Computed values

gamma-MoC in P-6m2, +0.75% uniaxial strain along [11-20]; PBEsol; ρ(300 K): 7.7 uOhm cm [measured: unstrained MoC (hexagonal): resistivity = 50 μΩ cm]